Calculated properties

Within HSE06, rhombohedral LiNi2IO6 (space group R3, rhombohedral) is found to have a formation enthalpy of -1.1 eV/atom. Within LAK, monoclinic TaSi3Ge4 (space group Pm, monoclinic) (remark: doubtful: it includes the strain energy of another functional's geometry) is found to have a formation enthalpy of 0.4 eV/atom. Within HSE06, tetragonal Ag3Pt (space group I4/mmm, tetragonal) is found to have a formation enthalpy of 0.0 eV/atom. Within PBEsol, cubic NaCaSb (space group F-43m, cubic) is found to have a formation enthalpy of -0.8 eV/atom.